r2SCAN+U gives Na4FeO5 (space group No. 85) a D_calc of 3.14 g/cm3.
DFT-r2SCAN gives Lu2Ni3Zn14 (space group No. 166) a D_calc of 8.74 g/cm3, an energy relative to competing phases of -43 meV atom⁻¹, an atomisation energy per atom of 2.60 eV per atom and a density of states at the Fermi energy of 0.36 per eV per atom.
DFT-r2SCAN predicts that TiV2Si3 (space group P63/mmc) has a D_calc of 4.58 g/cm3, an atomisation energy per atom of 4.87 eV per atom and a density of states at the Fermi energy of 0.66 per eV per atom.
DFT-r2SCAN predicts that Tl2AlF5 (space group Cmcm) has a D_calc of 6.04 g/cm3 and an energy relative to competing phases of 12 meV atom⁻¹.
DFT-r2SCAN gives sodium thallide (space group No. 227) a D_calc of 7.19 g/cm3, an energy relative to competing phases of -16 meV atom⁻¹, an atomisation energy per atom of 1.75 eV per atom and a density of states at the Fermi energy of 0.26 per eV per atom.
DFT-r2SCAN gives PrPt2Al5 (space group Immm) a D_calc of 7.51 g/cm3 and a density of states at the Fermi energy of 0.26 per eV per atom.
r2SCAN+U gives MnSnO2 (space group No. 9) a D_calc of 5.40 g/cm3 and an energy relative to competing phases of 227 meV atom⁻¹.
DFT-r2SCAN predicts that elpasolite Cs2LiLuCl6 has a D_calc of 3.88 g/cm3, an energy relative to competing phases of -18 meV atom⁻¹ and an atomisation energy per atom of 3.95 eV per atom.
DFT-r2SCAN gives Y4RhC2O (space group P63/mmc) a D_calc of 6.07 g/cm3, an energy relative to competing phases of 131 meV atom⁻¹, an atomisation energy per atom of 6.18 eV per atom and a density of states at the Fermi energy of 0.14 per eV per atom.
DFT-r2SCAN gives SrFeN2 (space group I-42d) a D_calc of 5.21 g/cm3, an energy relative to competing phases of 78 meV atom⁻¹, an atomisation energy per atom of 4.49 eV per atom and a density of states at the Fermi energy of 0.34 per eV per atom.
Measurements on Bi2TeSe2 (tetradymite structure, R-3m) find a density of 7.94 g/cm³ (from X-ray cell). r2SCAN+rVV10 predicts that Bi2TeSe2 (space group P3m1) has a D_calc of 7.43 g/cm3, an energy relative to competing phases of 5 meV atom⁻¹ and an atomisation energy per atom of 2.99 eV per atom.
DFT-r2SCAN predicts that double perovskite Sr2InTaO6 has a D_calc of 6.94 g/cm3, an energy relative to competing phases of 65 meV atom⁻¹ and an atomisation energy per atom of 6.01 eV per atom.